HSEsol gives CaZnF4 (I41/a) a theoretical smallest direct gap of 7.70 eV, a mass per unit volume of 4.04 g cm⁻³ and a decomposition energy (negative if stable) of 13 meV atom⁻¹. r2SCAN+rVV10 gives defect chalcopyrite CdIn2Se4 (I-4) (remark: without LO-TO splitting) a highest Γ-point phonon frequency of 220 1/cm. an optimally tuned hybrid with spin-orbit coupling predicts that ZnIn<sub>2</sub>Te<sub>4</sub> (I-4, no. 82) has a theoretical bandgap energy of 1.6 eV. Measurements on it find a band gap of 1.4 eV (indirect, photoconductivity). the bands' velocities (r2SCAN, with PBEsol's spin-orbit correction) predicts that IrGe (Pnma, no. 62) has a bare plasma frequency from the r2SCAN functional, after any correction for spin-orbit effects of 4.72 eV. r2SCAN with the gap of HSE06, with independent particles gives Li4TeO5 (P-1) a film k at 532 nm of 0.00 and a n<sub>film</sub>(532 nm) of 1.81. r2SCAN+DMFT at 600 K with a fixed double counting predicts that YFe<sub>2</sub>B<sub>2</sub> (I4/mmm, no. 139) has a DMFT-calculated visible light transmission (VLT) through a 10 nm metal layer of 22 %, an energy gap of the paramagnetic phase in the DMFT optical-response calculation of 0.0 eV, a ∫σ<sub>DMFT</sub>(ω)dω/∫σ<sub>band</sub>(ω)dω for ħω below 0.5 eV of 79 %, an α<sub>DMFT</sub>(λ = 5000 nm) of 31.4 per μm, a reflectance at a wavelength of 5000 nm from dynamical mean-field theory of 88 % and a DMFT solar absorptance of a flat surface of 46.1 %. r2SCAN+U gives CaLaFeSnO6 (Pc) a mass per unit volume of 6.01 g cm⁻³ and a decomposition energy (negative if stable) of 30 meV atom⁻¹. HSE06, on the structure from r2SCAN+U predicts that Ca<sub>3</sub>FeSi<sub>2</sub>O<sub>8</sub> (Pmc2<sub>1</sub>, no. 26) has a high-frequency dielectric constant of 2.92. r²SCAN predicts that BaLaCuSe<sub>3</sub> (Pnma, no. 62) has a bulk modulus of 43 GPa. TASK gives Ag<sub>3</sub>SbS<sub>4</sub> (Pmn2<sub>1</sub>, no. 31) a theoretical direct–fundamental bandgap difference (TASK) of 0.00 eV. r²SCAN predicts that Mg2Ge3O8 (C2/m) has an E<sub>form</sub> of -2.1 eV per atom. r2SCAN, with independent particles predicts that GdIrIn (P-62m, no. 189) has a film k at 193 nm of 1.82, a n<sub>film</sub>(193 nm) of 1.44 and an absorber thickness for OD = 3 at λ = 193 nm of 60 nm. B3LYP gives Zn<sub>2</sub>HfO<sub>4</sub> (P4<sub>1</sub>22, no. 91) a theoretical smallest direct gap of 4.78 eV, a theoretical band gap with SOC of 4.78 eV, a mass per unit volume of 7.30 g cm⁻³ and a decomposition energy (negative if stable) of 93 meV atom⁻¹. r²SCAN predicts that Ga<sub>2</sub>SiTe (I-42d, no. 122) has a κ<sub>L</sub> along the highest-κ direction at room temperature (r2SCAN, BTE) of 12.23 W m-1 K-1. r²SCAN gives the (100) surface of La4CoNi (Pmc21) (no spin) a surface energy γ of 0.8 J m⁻². r2SCAN+U predicts that Li<sub>3</sub>Co<sub>3</sub>Ge<sub>6</sub>O<sub>16</sub> (P2<sub>1</sub>, no. 4) has a largest d<sub>33</sub> over all crystal orientations of 0.7 pC/N, a largest e<sub>33</sub> over all crystal orientations of 0.13 C/m2, a max. clamped-film piezoelectric constant e31,f of 0.09 C/m2, a hydrostatic piezoelectric coefficient d<sub>h</sub> of 0.4 pC/N, a minimum principal piezoelectric strain coefficient for a field along the polar axis of -0.5 pC/N and a highest piezoelectric charge constant in shear of 1.0 pC/N.